[r2SCAN on r2SCAN+rVV10 geometries] fluorinated wurtzite ZnO(10-10), with 11.9 F per nm², surface Zn atom (bonded to O and 2 F, and to O of the adsorbate; 0.3 Å below the adsorbate-free surface's top heavy atom) beside intact adsorbed acetylacetone (enol), coverage 0.75 per nm² (remark: the surface is metastable, as it has a lower form; at best metastable, as a reacted form is lower; a bond of the surface opens): net Bader charge of the zinc atom in the ground state = 1.41 e, q_Bader(Zn) with the core hole (hole charge included) = 2.02 e